{"compound": "Bi2GeO5", "space_group": "Cmc21", "method": "DFT (r2SCAN)", "static dielectric constant κ": 33}
{"compound": "La4Ti3O12", "space_group": "R-3", "system": "(0001) biaxial strain, ε = +1.5%", "method": "DFT (r2SCAN)", "static dielectric constant κ": 83}
{"compound": "CsRb3Br3I", "space_group": "Amm2", "method": "DFT-PBEsol", "static dielectric constant κ": 6}
{"compound": "MgCd2Zn3S6", "space_group": "Cm", "method": "DFT-PBEsol", "static dielectric constant κ": 9}